Computed values

[r²SCAN] baddeleyite-type hafnium oxide, (N(O) + V(O)) complex, energetically preferred configuration in each charge state (remark: not checked against measurements): lowest of the three principal elastic dipole components, charge -1, Fermi level pinned to the VBM (positive = lattice dilation) = -1.5 eV, median eigenvalue of Pij for q = -1 and EF = Ev (positive = lattice expansion) = -0.4 eV, most positive principal value of the elastic dipole tensor for charge state -1, Fermi level pinned at the VBM (positive for an expansive defect) = 4.8 eV
[HSE06] bixbyite yttrium oxide, (Si(Y) + V(O)) complex, energetically preferred configuration in each charge state (remark: the supercell may bias an open shell's anisotropy; not checked against measurements): lowest of the three principal elastic dipole components, charge +2, Fermi level pinned to the VBM (positive = lattice dilation) = -14.4 eV, median eigenvalue of Pij for q = +2 and EF = Ev (positive = lattice expansion) = -11.9 eV, most positive principal value of the elastic dipole tensor for charge state +2, Fermi level pinned at the VBM (positive for an expansive defect) = -8.0 eV